According to HSE06, Li2Ga2Se3Te in C2 (-1% biaxial strain in the (010) plane) has a theoretical VBM–CBM gap of 2.96 eV. According to HSE06, trigonal Y2ZnGa3 in P3m1 (remark: doubtful: it includes the strain energy of another functional's geometry) has an enthalpy of formation of -0.69 eV/atom. At the PET-OMat-S (machine-learned potential) level, Nb2CSi in Pmn21 shows a V/N of 14.3 Å³ per atom. According to PET-OMat-S (machine-learned potential), rhombohedral PdPt2Sb2 in R-3m (uniaxially strained by -1% along [1-100]) (remark: without LO-TO splitting) has a top zone-centre optical mode of 170 cm⁻¹. According to optB88-vdW, trigonal InGe2SbSe5 in P3m1 has an enthalpy of formation of -0.35 eV/atom. At the HSE06 level, monoclinic Hg2Ge2P3Sb in C2 shows a theoretical E_g^dir of 0.275 eV. According to DD-r2SCANH, rhombohedral NaBa2AgBr6 in R3 (P = 2 GPa) has a theoretical E_g^dir of 5.550 eV. According to SCAN+rVV10, cubic Rb2VMnF6 in Fm-3m has a V/N of 14.5 Å³ per atom. According to HSEsol, rhombohedral Zr2GeC in R-3m has a theoretical VBM–CBM gap of 0.00 eV. At the PBEsol level, tetragonal NiAu4In in P4/mmm (constrained to the NiAu4Ag lattice) shows a mean density of states in a window of roughly ±0.2 eV centred on E_F of 0.446 states/eV per atom. According to MACE-MPA-0 (machine-learned potential), orthorhombic TiNb2Co in Imm2 (constrained to the TiMo2Co lattice) has a frequency of the lowest Γ-point optical mode (negative values denote imaginary frequencies) of 128.9 cm⁻¹. At the LDA level, ZnI2 in P-3m1 shows a V/N of 29.7 Å³ per atom.